Computed values

Compound; Space group; Method; Result
tetragonal Fe4Pd15Bi; #123; r2SCAN meta-GGA; "resistivity × MFP, worst axis 35.2 ×10⁻¹⁶ Ω m²; charge-current spin polarization Pj 64 %"
orthorhombic NiRhGe2; #26; r2SCAN meta-GGA; resistivity × MFP, worst axis 28.7 ×10⁻¹⁶ Ω m²
orthorhombic V2Ru; #63; r2SCAN meta-GGA; resistivity × MFP, worst axis 10.6 ×10⁻¹⁶ Ω m²
orthorhombic YRh2Al5; #71; r2SCAN meta-GGA; resistivity × MFP, worst axis 18.5 ×10⁻¹⁶ Ω m²
hexagonal TaRu3; #194; r2SCAN meta-GGA; resistivity × MFP, worst axis 10.4 ×10⁻¹⁶ Ω m²
rhombohedral RhPd2Pt2; #166; r2SCAN meta-GGA; "resistivity × MFP, worst axis 12.4 ×10⁻¹⁶ Ω m²; charge-current spin polarization Pj -2 %"
orthorhombic SrAg2ZnSn; #44; r2SCAN meta-GGA; resistivity × MFP, worst axis 22.4 ×10⁻¹⁶ Ω m²
monoclinic Ba2Ag2Al3; #12; r2SCAN meta-GGA; resistivity × MFP, worst axis 74.9 ×10⁻¹⁶ Ω m²
tetragonal ScRhInAl4; #123; r2SCAN meta-GGA; resistivity × MFP, worst axis 25.5 ×10⁻¹⁶ Ω m²
monoclinic Ba2Ni2Sn2N; #12; r2SCAN meta-GGA; resistivity × MFP, worst axis 63.3 ×10⁻¹⁶ Ω m²
monoclinic Ag3ClF5; #12; r2SCAN meta-GGA; "resistivity × MFP, worst axis 286 ×10⁻¹⁶ Ω m²; charge-current spin polarization Pj 94 %"
orthorhombic ScTi2Al; #63; r2SCAN meta-GGA; resistivity × MFP, worst axis 34.4 ×10⁻¹⁶ Ω m²